Calculated properties

PBE0-D3(BJ) run on gas-phase reaction SiH3CH3 → CH3 + SiH3 (remark: not checked against measurements) finished: reaction enthalpy at 298 K = 359.3 kJ mol⁻¹, ΔrS at 298 K, 1 bar = 156 J/(mol K)
rev-vdW-DF2 run on clean Ru(0001), ordered monolayer of the phosphonic acid C6H7O3P (R-PO(OH)2 → RPO3H* + ½ H2, R = phenyl) (remark: not checked against measurements; a small difference, which magnifies errors) finished: ΔE_rxn per additional molecule for a coverage change from 3.17 to 3.97 nm⁻² (exothermic if negative) = -3.0 eV, ΔE_rxn per additional molecule for a coverage change from 3.97 to 4.54 nm⁻² (exothermic if negative) = -2.3 eV
ωB97M-V without VV10//ωB97X-D3(BJ) run on gaseous Rh(O2CH)3, name: tris(formato)rhodium finished: permanent dipole moment (PDM) = 0.00 D
rev-vdW-DF2//r²SCAN+rVV10 run on TiN(111) ending in a complete oxygen layer at the would-be nitrogen sites, with every third O atom bonded to H, reaction O-H* + MoO2Cl2 → O-MoOCl2(OH)* at a full inhibitor layer of trimethoxy(propyl)silane (bound by Si(nPr)(OMe)3 + H* → SiC5H13O2* + CH4O; 1.8 per nm²), 1.62 nm² cell (remark: not checked against measurements; from a constrained structure, not a true saddle) finished: ETS − E(separated reactants) = -0.51 eV, ΔE‡ shift of the TS level by the inhibitor (inhibited − uninhibited, best site on each) = -0.18 eV
rev-vdW-DF2 run on CH3C on Mo(111), 1.2 nm² cell (remark: a forced packing, past saturation) finished: average formation energy per adsorbate at a coverage of 11.6 nm⁻², relative to gas-phase CH4 and H2 = 2.05 eV
r²SCAN+rVV10 run on Sc_Al–O_N complex at the 180° domain wall lying in the (21-30) plane of wurtzite AlN, an IDB* with a kink every 2½ cells, whose step moves those kinks, charge +1, defect at (0.333, 0.667, 0) and (-0.333, 0.333, 0) of the non-polar parent's cell, one defect per 82 Å² of wall finished: shortest bond length of O in the energetically favored domain = 1.90 angstrom, net Bader charge of O in the lower-energy domain = -1.72 e
LAK + Landauer transport run on Σ13 (510)[001] symmetric tilt grain boundary in fluorite NiSi2 (remark: the same calculation in r2SCAN missed its lab check on pure metals' clean boundaries; a lower structure may exist) finished: specific resistance = 4.15 fΩ m², R̄ = 67.5 %, Landauer conductance per unit area = 0.1627 ×10¹⁵ S/m²
ωB97M-V//r²SCAN+rVV10 run on Cl2 adsorbate on a hydroxylated α-Al2O3(0001) surface with a bridging OH coverage of 15.3 per nm², coverage 0.73 per nm², intact (remark: not checked against measurements) finished: ΔE_ads (negative means binding) = -0.37 eV